WC gives CaLa4N4 [I4/m] a near-Fermi-level density of states (DOS, window half-width ≈ 0.2 eV) of 0.575 states/eV per atom.
LDA predicts that a (110) slab of Y2NiIn intermetallic [P4/mmm, no. 123] (film thickness 12.0 Å) has a near-Fermi-level density of states (DOS, window half-width ≈ 0.2 eV) of 0.721 states/eV per atom.
r2SCAN gives elpasolite Rb2NaNiF6 (remark: doubtful: the run may have ended in a false, metastable or unconverged electronic or spin state) a near-Fermi-level density of states (DOS, window half-width ≈ 0.2 eV) of 0.899 states/eV per atom, a degree of spin polarisation around EF of -76.33 % and a maximum atom-resolved spin moment of 2.182 Bohr magnetons.
r2SCAN+SOC gives a (11-20) slab of Ba2Pt intermetallic [R-3m, no. 166] (film thickness 11.3 Å) a near-Fermi-level density of states (DOS, window half-width ≈ 0.2 eV) of 0.654 states/eV per atom.
r2SCAN+rVV10 gives a (100) slab of Sc4RuCo intermetallic [I422, no. 97] (film thickness 9.4 Å) a near-Fermi-level density of states (DOS, window half-width ≈ 0.2 eV) of 0.810 states/eV per atom.
HSE06 gives the (11-20) surface of Ti3WAl2C2 [P3m1] (4.5 Å film) a near-Fermi-level density of states (DOS, window half-width ≈ 0.2 eV) of 0.510 states/eV per atom.
r2SCAN predicts that a (11-20) slab of ordered HfAs0.5P0.5 [R3m, no. 160] (film thickness 5.5 Å) has a near-Fermi-level density of states (DOS, window half-width ≈ 0.2 eV) of 0.419 states/eV per atom.
LDA predicts that a (100) thin film of LaRhPdSbAs (around 9 Å in thickness, indices relative to the ordered structure's axes, outermost Rh exchanged for Ir) has a near-Fermi-level density of states (DOS, window half-width ≈ 0.2 eV) of 0.598 states/eV per atom.
r2SCAN predicts that a (100) thin film of rubidium copper fluoride RbCuF3 (≈12 Å thick, F → H substitution at the outermost F sites) has a near-Fermi-level density of states (DOS, window half-width ≈ 0.2 eV) of 0.150 states/eV per atom and a maximum atom-resolved spin moment of 0.724 Bohr magnetons.
LDA predicts that the (11-20) surface of SrCaPtAl [R3m] (12.9 Å film) has a near-Fermi-level density of states (DOS, window half-width ≈ 0.2 eV) of 0.797 states/eV per atom.
r2SCAN predicts that a sheet of Lu2SnCl2 [P-3m1] (2 layers) has a near-Fermi-level density of states (DOS, window half-width ≈ 0.2 eV) of 0.176 states/eV per atom.
LDA predicts that a (111) slab of titanium tin oxide Ti6Sn2O [Fm-3m, no. 225] (film thickness 14.3 Å) has a near-Fermi-level density of states (DOS, window half-width ≈ 0.2 eV) of 1.289 states/eV per atom.
r2SCAN predicts that a (10-10) thin film of SrMgAg2Ga2 intermetallic (≈12 Å thick, Ag → Zn substitution at the outermost Ag sites) (remark: doubtful) has a near-Fermi-level density of states (DOS, window half-width ≈ 0.2 eV) of 0.306 states/eV per atom.
PBEsol predicts that a (110) slab of Mg2NiAg intermetallic [P4/mmm, no. 123] (film thickness 10.8 Å) has a near-Fermi-level density of states (DOS, window half-width ≈ 0.2 eV) of 0.463 states/eV per atom.
HSE06 gives a (110) slab of barium iridium oxide Ba2IrO6 [Fm-3m, no. 225] (film thickness 5.7 Å) a near-Fermi-level density of states (DOS, window half-width ≈ 0.2 eV) of 0.488 states/eV per atom.
r2SCAN+SOC predicts that LaPtGa2 intermetallic [Cmcm, no. 63] has a near-Fermi-level density of states (DOS, window half-width ≈ 0.2 eV) of 0.575 states/eV per atom.
GAM predicts that orthorhombic RuB2 has a near-Fermi-level density of states (DOS, window half-width ≈ 0.2 eV) of 0.211 states/eV per atom.
r2SCAN+SOC gives a (110) slab of Ta3W4Mo intermetallic [P4/mmm, no. 123] (film thickness 9.0 Å) (remark: doubtful) a near-Fermi-level density of states (DOS, window half-width ≈ 0.2 eV) of 0.652 states/eV per atom.
vdW-DF3-opt1 gives a (11-20) slab of La3N2S [P-3m1, no. 164] (film thickness 5.7 Å) a near-Fermi-level density of states (DOS, window half-width ≈ 0.2 eV) of 0.553 states/eV per atom.
HSE06 predicts that the (110) surface of Mn3Co [Fm-3m] (6.0 Å film) has a near-Fermi-level density of states (DOS, window half-width ≈ 0.2 eV) of 0.364 states/eV per atom and a maximum atom-resolved spin moment of 4.281 Bohr magnetons.
PBEsol gives Co2Pd3Ni4 intermetallic [C2/m, no. 12] a near-Fermi-level density of states (DOS, window half-width ≈ 0.2 eV) of 1.112 states/eV per atom, a degree of spin polarisation around EF of -72.47 % and a maximum atom-resolved spin moment of 1.909 Bohr magnetons.
r2SCAN predicts that Ru2CoCu intermetallic [P-6m2, no. 187] has a near-Fermi-level density of states (DOS, window half-width ≈ 0.2 eV) of 0.931 states/eV per atom, an average band velocity magnitude at EF of 3.867 10⁵ m/s, a degree of spin polarisation around EF of 23.77 % and a maximum atom-resolved spin moment of 1.758 Bohr magnetons.
HSE06 predicts that Ta2BP [P6_3/mmc, no. 194] has a near-Fermi-level density of states (DOS, window half-width ≈ 0.2 eV) of 0.172 states/eV per atom.
r2SCAN gives a (110) slab of Y2SbTe [P4/mmm, no. 123] (film thickness 15.3 Å) (remark: doubtful) a near-Fermi-level density of states (DOS, window half-width ≈ 0.2 eV) of 0.413 states/eV per atom.
AM05 gives a (100) slab of RuCo2Ni2 intermetallic [C2/m, no. 12] (film thickness 10.8 Å) a near-Fermi-level density of states (DOS, window half-width ≈ 0.2 eV) of 1.626 states/eV per atom, a degree of spin polarisation around EF of -24.75 % and a maximum atom-resolved spin moment of 1.538 Bohr magnetons.
r2SCAN predicts that a (100) slab of La2AgGa2 intermetallic [P4/mbm, no. 127] (film thickness 10.6 Å) has a near-Fermi-level density of states (DOS, window half-width ≈ 0.2 eV) of 0.872 states/eV per atom.
r2SCAN gives a (100) slab of strontium palladium nickel antimonide SrPdNiSb2 [P4/nmm, no. 129] (film thickness 4.5 Å) a near-Fermi-level density of states (DOS, window half-width ≈ 0.2 eV) of 0.653 states/eV per atom.
HSE06 predicts that the (100) surface of ScRuCoP2 [I-4m2] (3.8 Å film) (remark: doubtful) has a near-Fermi-level density of states (DOS, window half-width ≈ 0.2 eV) of 0.270 states/eV per atom.
LDA predicts that ordered Sn0.5Ge3.5C [I-4m2, no. 119] (remark: doubtful) has a near-Fermi-level density of states (DOS, window half-width ≈ 0.2 eV) of 0.141 states/eV per atom.
r2SCAN gives a (10-10) film of ScAuSn (about 8 Å thick (on the ordered crystal's own axes)) a near-Fermi-level density of states (DOS, window half-width ≈ 0.2 eV) of 0.588 states/eV per atom.
HSE06 gives a (110) thin film of NbCu2 intermetallic (parent-cubic {100} orientation, thickness of about 10 Å, with replacement of the outermost copper by cobalt) a near-Fermi-level density of states (DOS, window half-width ≈ 0.2 eV) of 0.482 states/eV per atom.
HISS predicts that a (110) slab of Nb3Ru4Al intermetallic [P4/mmm, no. 123] (film thickness 6.5 Å) has a near-Fermi-level density of states (DOS, window half-width ≈ 0.2 eV) of 0.520 states/eV per atom.